First-principles data

Task: estimate the ωB97M-V//r²SCAN+rVV10 result for CO2 on amorphous Al2O3 bearing 7.2 nm⁻² F (coverage 0.90 per nm², intact) (remark: not checked against measurements; one small patch, and a learned potential made the glass; the surface is metastable, as it has a lower form).
Answer: adsorbate binding energy E_b (more negative = stronger binding) -0.58 eV

Task: estimate the optB88-vdW//rev-vdW-DF2 result for SiI4 adsorbed on Si-terminated PtSi(011) (axes b < a < c) (remark: the same calculation in rev-vdW-DF2 missed its lab check; a pose with a barely broken bond is lower; some starts fell apart, so it may be short-lived).
Answer: adsorption energy ΔE_ads (exothermic negative) -0.84 eV and formation energy E_f with respect to gaseous HI, SiH4 and H2 -3.58 eV